Computed values

With r2SCAN ΔSCF, we obtain for a metal with a share of the trapped electrons at an O vacancy (charge 0) in a-InGaZnO (In:Ga:Zn = 1:1:2) (remark: not checked against measurements; a learned potential made the glass; some sites include a lasting rearrangement of the glass) an average Ga 2p binding energy shift for 22 sites occupied by Ga, with respect to the Ga average in the defect-free film of -0.35 eV, a lowest shift in Ga 2p core-electron binding energy (ΔCEBE) among 22 gallium sites, measured from the gallium mean in the defect-free film of -0.78 eV, a Ga 2p core-level binding energy shift relative to the Ga average in the defect-free film (maximum over 22 sites where the atom is Ga) of 0.13 eV and a dispersion (1 s.d.) of gallium 2p core-level shifts among the 22 such sites occupied by gallium of 0.24 eV. Calculations on the reaction Rh(EtCp)(cod)(g) + 9/2 CH3OH(g) → Rh(s) + 15/2 C2H4(g) + 9/2 HCHO(g) (cod: 1,5-cyclooctadiene) with rev-vdW-DF2 (remark: this method missed its lab check, putting depositions too far uphill) yield a ZPE-uncorrected reaction energy (electronic energies only) of 7.89 eV, a ΔG_rxn (200 °C, each gas at 1 bar) of 1.71 eV, a ΔG_rxn (300 °C, each gas at 1 bar) of 0.60 eV and a ΔG_rxn (400 °C, each gas at 1 bar) of -0.49 eV. Calculations on an oxygen vacancy near the a-SiO2/β-Ga2O3(-201) interface (1.2 Å into the β-Ga2O3 from interface 2, at a site bonded to 3 Ga + 1 Si) with HISS (remark: one site in one model; not converged with the cell's size; the same calculation in HSE06 missed its lab check) yield a defect transition energy (+2/0) measured upward from the top of the β-Ga2O3 valence band of 4.06 eV. With r2SCAN, we obtain for an O atom (bonded to 4 In; to 3 In without the defect; 3.03 Å from the defect) at interstitial H (charge -1; as H on metal; nearest metals In at 1.8 Å, In at 3.1 Å, In at 3.4 Å, In at 3.5 Å and In at 3.5 Å) in a-InGaZnO (In:Ga:Zn = 4:1:1) (remark: such values missed their lab check; a learned potential made the glass; usually not the lowest form at this charge) a NQCC C_Q for ¹⁷O of 3.12 MHz and an EFG asymmetry parameter η of 0.56. Calculations on the band of the symmetric Si-C stretch of C bonded to four Si (mixed with the motion of the slab's own bonds; skeletal bend at C bonded to four Si; one mode per cell) at the reacting site after the step SiH2Cl2(g) → SiHCl2* + H* (at the two atoms of one dimer (bare Si and bare C)) on clean Si(001)-2×1 (2.4 nm² cell) with r2SCAN+rVV10 (remark: not checked against measurements; the product may have lower forms) yield an infrared intensity I⊥ (per cell, field perpendicular to the surface plane) of 0.4 km/mol. With PBEsol, we obtain for the band of the antisymmetric Hf-Cl stretch of Cl bonded to Hf (one mode per cell) at the reacting site before the step O-HfCl3* + H2Se → O-HfCl2(SeH)* + HCl (earlier: HfCl4 binds at O-H and loses Cl as HCl) on Q³ α-cristobalite SiO2(101) surface (4.9 SiOH nm⁻²) (1.6 nm² surface cell) an avg. bond length (stretching bonds) of 2.369 Å. With r2SCAN on r2SCAN+rVV10 geometries, we obtain for a surface Ti atom (bonded to 5 O, and to Cl of the adsorbate; 1.6 Å below the adsorbate-free surface's top heavy atom; one of 2 alike) beside intact adsorbed SiCl4 on surface-hydroxylated anatase TiO2(001) (4.7 OH_t/nm²) (surface coverage 0.78 nm⁻²) (remark: the real surface's full reconstruction is left out) a Bader charge on Ti in the ground state of 2.29 e, a Bader charge on core-ionised Ti, counting the hole's positive charge of 2.07 e and a difference between the highest and lowest initial-state Ti 2p3/2 shifts of like atoms of 0.31 eV. With DD-PBE0 on r2SCAN geometries, we obtain for an extra cobalt atom in phosphosilicate glass with a 1:8 P-to-Si ratio (EF at midgap) (remark: not checked against measurements; the glass is a bond-switching model) a thermodynamically stable charge state of 2 e. With r2SCAN, we obtain for an H atom (of a hydroxyl; nearest O at 0.974 and 2.05 Å; its O has In at 2.19 Å (which has 5 O), In at 2.31 Å (6 O), In at 2.47 Å (5 O)) at interstitial H (charge +1; as a hydroxyl; nearest metals In at 2.6 Å, In at 2.7 Å, In at 3.1 Å, In at 3.3 Å and In at 3.4 Å) in amorphous-phase In2O3 (remark: such values missed their lab check, which had only other elements; a learned potential made the glass; includes a lasting rearrangement of the glass) a ²H QCC (C_Q) of 0.275 MHz and an EFG asymmetry parameter η of 0.06. With transition-state theory with Eckart tunneling on PBE0-D3(BJ)//ωB97X-D3(BJ), we obtain for the gas-phase protonolysis WO2Cl2 + CH3CH(CH3)OH → WO2(CH3CH(CH3)O)Cl + HCl (remark: the same calculation in ωB97M-V missed its lab check on rates) a log₁₀ of the second-order rate constant (cm³ molecule⁻¹ s⁻¹) in the infinite-pressure limit at 100 °C of -16.5, a log₁₀ of the second-order rate constant (cm³ molecule⁻¹ s⁻¹) in the infinite-pressure limit at 200 °C of -16.3, a log₁₀ of the second-order rate constant (cm³ molecule⁻¹ s⁻¹) in the infinite-pressure limit at 300 °C of -16.2 and a log₁₀ of the second-order rate constant (cm³ molecule⁻¹ s⁻¹) in the infinite-pressure limit at 400 °C of -16.0. Calculations on a surface O atom (bonded to 3 Hf, and to V of the adsorbate; 1.3 Å below the adsorbate-free surface's top heavy atom) beside the adsorbed product of the step O-H* + VOCl3 → O-VOCl2* + HCl on hydroxylated m-HfO2(-111) with terminal and bridging OH coverages of 2.3 and 2.3 nm⁻² (surface coverage 0.76 nm⁻²) with HSE06 ΔSCF on r2SCAN+rVV10 geometries (remark: its lab check passed, but had no case like this; the product may have lower forms) yield a BE(O 1s) relative to E_vac of the surface prior to adsorption (single-line experimental calibration) of 535.41 eV and a ΔBE(O 1s) vs. the substrate peak of 0.22 eV. Calculations on C at the Σ3 (112)[1-10] symmetric tilt grain boundary in bcc Ta (most stable interstitial site, one solute atom per 0.80 nm²) with r2SCAN (remark: this method missed its lab check) yield a segregation energy relative to an interstitial site in bulk Ta (negative = favorable segregation) of -0.49 eV.